At the ωB97M-V with measured sublimation enthalpies level, the reaction Mo(CH2CHCH2)Cp(CO)2(g) + 21/2 O2(g) → Mo(s) + 8 CO2(g) + 2 CO(g) + 5 H2O(g) (remark: this method missed its lab check) shows a reaction enthalpy ΔH at T = 298 K of -45.38 eV.
At the HSE06-D3(BJ)//r²SCAN+rVV10 level, the reaction GeH4(g) → GeH3* + H* (dissociative adsorption) at two top atoms that face each other across a trough (bare Si and bare Si) on otherwise H-covered Si(110) (1.25 nm² cell) (remark: r2SCAN+rVV10 missed its lab check on barriers; a barrierless path may exist; the saddle may be that of another motion) shows an activation barrier relative to the adsorbed state of 0.03 eV, a ΔE‡ measured from the infinitely separated reactants of -0.22 eV, a ΔE‡_rev of 2.43 eV and an E$_a$,overall (largest energy increase from any state to a later one) of 0.03 eV.
According to HSE06 ΔSCF on r²SCAN+rVV10 geometries, a Br atom (bonded to 2 Hf of the surface) of reacted Br2 (split into Br (on Hf) and Br (on O)) on clean monoclinic HfO$_2$($\bar{1}$11) slab (adsorbed at a surface density of 0.76 × 10¹⁴ per cm²) (remark: not checked against measurements; other products may be lower) has a Br 3d5/2 core-level shift with respect to Br bound to another Br in gaseous Br$_2$ of -3.73 eV.
According to r²SCAN-D4//ωB97X-D3(BJ), the ligand redistribution Sn(CH$_3$)$_4$(g) + SiH$_2$Cl$_2$(g) → Sn(CH$_3$)$_3$Cl(g) + SiH$_2$ClCH$_3$(g) (remark: not checked against measurements; part of the path wasn't followed, so the barrier may be higher) has a Δ‡H at 298 K (singlet PES, referenced to separated reactants) of 141.3 kJ/mol.
According to r²SCAN+rVV10 on rescaled r²SCAN geometries, sulfur trapped by the rhodium vacancy in RhAl [Pm$\bar{3}$m] (8 Al and 5 Rh around the sulfur atom) (remark: not checked against measurements; the small cell strains the interstitial, raising its energy) has an E$_b$ of interstitial S to the vacancy (no ZPE, E$_b$ > 0 for attraction) of 3.78 eV and a S–vacancy binding energy (relative to interstitial S, positive for attraction, with r2SCAN ZPE correction) of 3.83 eV.
According to r²SCAN ΔSCF, the silicon-vacancy pair (Si$_{Hf}$–v$_{O}$) in HfSiO$_4$ [I4$_1$/amd] (charge -2, atom: Hf with 7 O at 2.03 to 2.34 Å, 2.2 Å from the defect) (remark: such values missed their lab check, which had only other elements; the frozen core may make Hf's shifts 10 to 20% too large) has a Hf 4f core-level binding energy shift from the defect-free crystal of -1.28 eV, an initial-state Hf 4f binding-energy shift with respect to the pristine crystal of -0.90 eV and a final-state term of the Hf 4f CLS (referenced to the defect-free bulk) of -0.38 eV.
According to r²SCAN+rVV10, a shorted capacitor of polar (Pca21) Hf0.5Zr0.5O2 (001) between W(110) electrodes (8 cation planes thick, ordered alloy, bcc W strained to fit the film, abrupt single-domain model, polarization counted from cubic fluorite, with Ta in place of the metal of the electrode's first plane at its top interface, polarized toward the top interface, at the interface that the polarization points away from) (remark: not checked against measurements) has an O(film)–W(electrode) contacts per unit interface area of 18.9 per nm², a smallest interatomic separation between film-side O and electrode-side W of 2.07 Å, an average length of interfacial contacts between O atoms of the film and W atoms of the electrode of 2.18 Å, a Zr(film)–W(electrode) contacts per unit interface area of 13.9 per nm², a smallest interatomic separation between film-side Zr and electrode-side W of 2.93 Å and an average length of interfacial contacts between Zr atoms of the film and W atoms of the electrode of 3.40 Å.
According to HSE06 on r²SCAN geometries, an O atom (bonded to 2 Ga and 1 Zn; 3.09 Å from the defect) at an O vacancy holding one H (charge -1; as H on metal; the missing O was bonded to 2 Ga and 1 Zn; nearest metals Ga at 1.7 Å, Zn at 1.9 Å, Ga at 2.5 Å, Zn at 3.2 Å and Ga at 3.3 Å) in a-InGaZnO (In:Ga:Zn = 1:3:6) (remark: such values missed their lab check; a learned potential made the glass; it may ionize in a larger cell; metals trap two of the electrons, and in HSE06 such forms are almost never as stable as charge +1) has a ¹⁷O quadrupolar coupling constant C_Q of -4.74 MHz.
According to r²SCAN+rVV10, the band of the Si-O stretch of OH bonded to Hf and Si (one mode per cell) at the reacting site before the step O-HfCl3* + N2H4 → O-HfCl2(NHNH2)* + HCl (earlier: HfCl4 binds at O-H and loses Cl as HCl) on Q³ α-cristobalite SiO$_2$(101) surface (4.9 SiOH nm⁻²) (simulation cell of 1.6 nm²) (remark: such values missed their lab check in r2SCAN+rVV10; less sure, as it couples to atoms that were held) has a harmonic vibrational wavenumber ν̃ of 829 cm⁻¹ and a vibrational wavenumber in the harmonic approximation with hydrogen exchanged for deuterium of 809 cm⁻¹.
At the DFT-HSE06 level, a selenium-for-fluorine substitution (Se$_{F}$) in alpha-CaF$_2$ (remark: not checked against measurements) shows a zero-phonon energy for hole capture at a centre of charge -1 of 5.09 eV, a relaxation energy for hole capture in charge state -1 of 1.35 eV, an average vibrational quantum for hole capture by a center of charge -1 of 47 meV, a lower bound on the Huang–Rhys factor S for hole capture in charge state -1 of 28.5, a classical energy barrier for hole capture by multiphonon emission at charge -1 of 2.60 eV and a free-to-bound emission peak (radiative hole capture, initial q = -1) of 3.74 eV.
According to DFT-r2SCAN, an O atom (bonded to 2 In and 1 Ga; 3.54 Å from the defect) at interstitial H (charge +1; as a hydroxyl; nearest metals Ga at 2.5 Å, In at 2.6 Å, In at 2.8 Å, In at 3.1 Å and In at 3.3 Å) in amorphous In-Ga-Zn oxide (In:Ga:Zn = 3:2:1) (remark: not checked against measurements; a learned potential made the glass; without the cell's charged background, about 0.2 eV higher per unit of positive charge; with the core hole its sign may differ) has an initial-state O 1s core-level binding energy shift relative to the O average in the defect-free film of 0.00 eV and an initial-state ΔBE(O 1s) vs. the same atom without the defect of 0.08 eV.
According to DFT-HSE06, a phosphorus-for-selenium substitution (P$_{Se}$) in zinc-blende ZnSe [F$\bar{4}$3m] (lowest formation energy configuration for each q) (remark: not checked against measurements) has a lowest principal value of the force dipole tensor at defect charge q = 0 (positive when it dilates the crystal) of -4.0 eV, an intermediate principal elastic dipole component, charge 0 (sign convention: positive = expansive) of -0.1 eV and a largest principal value of the elastic dipole tensor in charge state 0 (positive for lattice expansion) of -0.1 eV.
According to r²SCAN on PBEsol geometries, amorphous Co65Ta35 (melt-quenched, begun with parallel moments) (remark: from only two cells; this functional tends to overestimate metals' moments; a learned potential made the glass) has a D(E$_F$) of 0.82 states/(eV atom).
According to DFT-r2SCAN, CoAl [Pm$\bar{3}$m] (under (001)[100] shear, all other stress components relaxed) (remark: run without spin, though a magnetic state lies lower at the highest stress) has a true shear stress at a shear strain of 21% of 28.1 GPa, a true shear stress at a shear strain of 24.5% of 30.0 GPa, a true shear stress at a shear strain of 28% of 30.8 GPa, a true shear stress at a shear strain of 31.5% of 30.5 GPa and a true shear stress at a shear strain of 35% of 29.4 GPa.
At the HISS level, a near-interface oxygen interstitial in a-Al$_2$O$_3$/bixbyite-In$_2$O$_3$(001) (2.7 Å into the amorphous Al2O3 from interface 2, bonded to 1 Al + 1 In + 1 O at charge +2, bonded to 3 Al at charge -2, Fermi level at the VBM of bixbyite In2O3, against O2 molecules) (remark: one site in one model; the defect moves or rebonds away from this site; not converged with the cell's size; its depth differs with its charge; not checked against measurements) shows a defect formation energy in charge state -2 of 7.36 eV.
According to LAK with a full core hole on r²SCAN geometries, an O atom (neighbours Ga at 1.95 Å (which has 5 O), Zn at 1.99 Å (4 O), In at 2.13 Å (6 O); 3.48 Å from the defect) at an O vacancy (charge 0; the missing O was bonded to 1 In and 2 Ga; nearest metals In at 1.4 Å, Ga at 2.0 Å, Ga at 2.5 Å, Zn at 3.5 Å and Ga at 3.5 Å) in a-InGaZnO (In:Ga:Zn = 2:3:1) (remark: such values missed their lab check; a learned potential made the glass) has an O K-edge XAS onset shift vs. the same atom in the defect-free structure of -0.23 eV and an O K-edge absorption centroid shift relative to the same atom without the defect of 0.11 eV.
At the HSE06 ΔSCF on r²SCAN+rVV10 geometries level, a C atom (in C2CoNO3; bonded to O and Co; one of 2 alike) of the adsorbed product of the step Co(CO)3(NO) → Co(CO)2(NO)* + CO on NH$_2$/NH-terminated β-Si$_3$N$_4$(0001) with 6.0 NH$_2$ nm⁻² and 6.0 NH nm⁻² (adsorbed at a surface density of 0.67 × 10¹⁴ per cm²) (remark: not checked against measurements; the product may have lower forms; less sure, as electrons probably drifted into a level that the hole pulls down) shows a C 1s binding energy shift relative to C bonded to O and Co in gas-phase Co(CO)$_3$(NO) of -2.81 eV.
According to LAK on r²SCAN geometries, an O atom (bonded to 1 In and 3 Ga; 3.44 Å from the defect) at interstitial H (charge +1; as a hydroxyl; nearest metals Ga at 2.3 Å, Zn at 2.3 Å, Ga at 2.4 Å, Ga at 2.5 Å and In at 2.8 Å) in a-InGaZnO (In:Ga:Zn = 1:4:1) (remark: such values missed their lab check; a learned potential made the glass) has a ¹⁷O quadrupolar coupling constant C_Q of 3.50 MHz.
At the r²SCAN+rVV10 level, the reaction Y* + 3 F* + 2 HCOOH(g) → Y vacancy + YF(HCOO)2(g) + 2 HF(g) at a top Y atom (originally bonded to 8 F) on YF$_3$(010) (cell area 1.66 nm²) (remark: this method missed its lab check on which materials etch) shows an overall reaction energy per removed atom of 5.96 eV.
According to r²SCAN+rVV10, rutile TiO$_2$ with 1 Ga_Ti and 1 Li_i per 16-f.u. cell (most stable configuration found, cell and ions fully relaxed, Cm symmetry, ideal rutile axes (a ≤ b)) (remark: not checked against measurements; the rutile cell can't hold a distortion that may lower it; undoped rutile TiO2 comes out much too soft; includes local shifts around the defects) has an average polar shift of Ti in the a direction of 0.005 Å, a mean Ti polar displacement along the b axis of 0.001 Å, an average polar shift of Ti in the c direction of 0.000 Å and an ionic contribution to the polarization based on formal charges of 0.9 μC/cm2.
At the r²SCAN+rVV10 level, a C atom (in C2H7GaNO; bonded to 3 H and N; one of 2 alike) of the adsorbed product of the step O-Ga(NMe2)2* + H2O → O-Ga(NMe2)(OH)* + HNMe2 (earlier: Ga(NMe2)3 monomer binds at O-H and loses NMe2 as HNMe2) on amorphous InGaZnO$_4$ with a surface OH density of 6.9 nm⁻² (adsorbed at a surface density of 0.86 × 10¹⁴ per cm²) (remark: one small patch, and a learned potential made the glass; the surface is metastable, as it has a lower form; the product may have lower forms) shows a shortest C–H bond of 1.09 Å, a largest bond length d(C–H) of 1.10 Å, a C–N bond length of 1.47 Å and a height h above the top non-H atom of the adsorbate-free slab of 1.6 Å.
According to DFT-r2SCAN, a Zn atom (bonded to 6 O at 2.05 to 2.25 Å) in amorphous In-Zn-O with In:Zn = 1:1 (melt-quench model no. 6, without defects) (remark: such values missed their lab check; a learned potential made the glass) has a ⁶⁷Zn quadrupolar coupling constant C_Q of -7.4 MHz and an EFG asymmetry parameter η of 0.76.
At the B2GP-PLYP-D3(BJ)//ωB97X-D3(BJ) level, the gas-phase ion-pair formation e⁻ + SnMe2(NMe2) → SnMe2⁻ + NMe2⁺ (rearranged) + e⁻ (remark: not checked against measurements) shows a thermochemical threshold E$_{th}$(0 K) of 6.61 eV.
According to r²SCAN-D4/SMD//B3LYP-D4, the aqueous cleavage of the Mo-O bond of MoO2(OH)-OMoO2OH (a cluster model of MoO3) by HF (1 further explicit water, etchant at 1 mol/L, a path on which the metal first binds the new group) (remark: this method missed its lab check; includes the metal's uptake of water; the metal may hold too few waters; forms with a further bridge, which can be much lower, were left out) has a relative Gibbs energy of the pre-reactive complex (25 °C, separated reactants as zero) of 11.2 kJ/mol, a G$_{rel}$ of the Mo–F bond-forming, H-transfer transition state TS1 (25 °C, zero at separated reactants) of 22.6 kJ/mol, a free energy at 25 °C of the intermediate with the bond unbroken and a new non-aqua ligand on the metal centre, relative to the isolated reactants of -24.5 kJ/mol and a free energy of the product complex with respect to the isolated reactants at 25 °C of 16.8 kJ/mol.